Simulation summary

| compound | symmetry | case | theory | remark | result |
|---|---|---|---|---|---|
| Fe2CoAlC | P4/mmm | at 6 GPa | DFT (PBEsol) | - | ΔV/V0 -2.462 % |
| EuOBr | R-3m | - | HSE06 hybrid DFT | - | magnetization M 2.0 Bohr magnetons per atom |
| CoCu2Ni2 | I4mm | - | HSE06 hybrid DFT | doubtful: it includes the strain energy of another functional's geometry | enthalpy of formation 0.1 eV per atom |
| GaAlPAs | P3m1 | +3% (0001) biaxial strain | LDA (VWN) | - | hole effective mass (harmonic mean over directions) 0.325 m0 |